SCAN+rVV10 run on monoclinic CsAsH2 (Cm, monoclinic), (010) facet, film thickness 11.9 Å finished: calculated smallest direct gap = 2.203 eV
r2SCAN run on AlB2-type YB2 (P6/mmm), Ba substituting for Y, 1 in 8 finished: density of states within about 0.4 eV of the Fermi energy = 0.369 states/eV per atom
HSE06 run on wurtzite-derived Mg2SbN3, (100) facet, film thickness 15.4 Å finished: calculated smallest direct gap = 2.744 eV
PET-OMat-S (machine-learned potential) run on monoclinic Y3Te2S2 (C2/m, monoclinic) finished: lowest ω_opt(Γ) (< 0 if imaginary) = 61.09 cm-1
HSE06 run on orthorhombic Y3GaS6 (Cmc21, orthorhombic) finished: unit-cell parameter a = 10.66 Å, lattice constant b = 13.27 Å, cell parameter along the c axis = 6.437 Å, ρ_calc = 3.858 g cm⁻³, average nearest-neighbor distance = 2.478 Å, average S nearest-neighbor distance = 2.410 Å
r2SCAN run on Sc2Au2Zn3, thin (100)-oriented layer, thickness t ≈ 9 Å (ordered-cell indices), Pt substitution at the outermost Au sites finished: vacuum work function = 3.6 eV
HISS run on Co4Pt3Ni (Immm) finished: calculated VBM–CBM gap = 0.0 eV
rVV10 run on hexagonal UPt2Sn (P63/mmc, hexagonal), substitutional In on the Sn site, 1 in every 8 substituted (remark: doubtful) finished: ΔE_sub = 0.0 eV
MACE-MPA-0 (machine-learned potential) run on monoclinic Ba5CaO6 (C2/m, monoclinic) finished: formation energy = -2.6 eV/atom
TM run on monoclinic Ru6Al4SiGe (C2/m, monoclinic) finished: density of states within about 0.4 eV of the Fermi energy = 0.570 states/eV per atom
HSE12s run on tetragonal CoCuSn4 (P4/mmm, tetragonal), (101) facet, film thickness 10.8 Å (remark: doubtful: it includes the strain energy of another functional's geometry) finished: surface formation energy = 0.6 J/m2
SevenNet-l3i5 (machine-learned potential) run on Ti3Co2Cu (P-3m1) (remark: without LO-TO splitting) finished: highest-frequency Γ mode without LO–TO splitting = 189 cm-1
mBJ run on rhombohedral SbInO3 (R3c, rhombohedral) finished: calculated VBM–CBM gap = 4.4 eV
HSE06 run on CaSn2S5 (P-1) finished: volume = 25 Å^3/atom
rVV10 run on 1T-SiTe2 (P-3m1, trigonal), substitutional Se on the Si site, dopant: Se, 5.56% (remark: doubtful: the k-mesh, or the interpolation on it, may be too coarse) finished: density of states within about 0.4 eV of the Fermi energy = 0.516 states/eV per atom
HSE12s run on cubic Mg2C (Fm-3m, cubic), (111) facet, film thickness 9.4 Å finished: EA = 2.0 eV
LDA run on TiCu2Al (Fm-3m), Ca substituting for Ti, 1 in 8 (remark: doubtful: it includes the strain energy of another functional's geometry) finished: ΔE_sub = 0.7 eV
LDA run on monoclinic Pb4SnS4Se (Cm, monoclinic) (remark: doubtful: the gap is so narrow that the bands may be inverted) finished: direction-averaged hole mass mh (harmonic mean) = 0.123 m0
BLYP run on Co3Ni (I4/mmm) finished: calculated VBM–CBM gap = 0.0 eV
r2SCAN run on orthorhombic URuB4 (Cmmm, orthorhombic), (010) facet, film thickness 4.7 Å finished: surface formation energy = 2.9 J/m2
r2SCAN run on ScSbO4 (P21/c) finished: effective mass of electrons = 0.47 m0
r2SCAN run on Ba4AuAg2 (C2/m), (110) surface, 13.8 Å film finished: surface formation energy = 0.5 J/m2
rMS-RPBEl run on cubic Ir6Al2B (Fm-3m, cubic), (111) facet, film thickness 18.1 Å (remark: doubtful: it includes the strain energy of another functional's geometry) finished: surface formation energy = 2.4 J/m2
r2SCAN run on monoclinic Ba2Sr6Ca (C2/m, monoclinic) finished: minimum interatomic distance = 4.149 Å
rVV10 run on monoclinic NiS6F2 (C2/m, monoclinic), substitutional Pd on the Ni site, 1 in every 4 substituted (remark: not the ground state; doubtful: the moment doesn't fit the electron count, so bands are partly filled on this k-mesh) finished: calculated maximum bandgap in the neighbourhood of the Fermi energy = 0.529 eV, calculated energy of the lowest unoccupied state relative to the highest occupied state = 0.000 eV
PBEsol run on tetragonal SrTe2 (I4/mcm, tetragonal), (100) facet, film thickness 3.5 Å finished: ionization energy = 4.6 eV
HSE06 run on triclinic RhSi3As2 (P1, triclinic), substitutional Pd on the Rh site (site 2 of 2), 1 in every 6 substituted finished: ΔE_sub = 1.4 eV
PBEsol run on triclinic Sc2Hf3Co2 (P-1, triclinic) finished: volume = 18 Å^3/atom
SevenNet-0 (machine-learned potential) run on trigonal K2AgVCl6 (P-3m1, trigonal) finished: lowest ω_opt(Γ) (< 0 if imaginary) = -27.12 cm-1
PBEsol run on Na2MoF6 (P-31m), neutral Mo-on-Na antisite, 27-atom cell, from the pure elements finished: formation energy = 4.8 eV
r2SCAN run on cubic CaMgScIn (F-43m, cubic), substitutional Li on the Mg site, 1 in every 8 substituted finished: density of states within about 0.4 eV of the Fermi energy = 0.596 states/eV per atom
rMS-RPBEl run on Bi2S2Se, As substituting for Se in a sheet, 1 in 7 finished: net spin magnetic moment per cell = 1 Bohr magnetons, largest on-site spin moment = 0.177 Bohr magnetons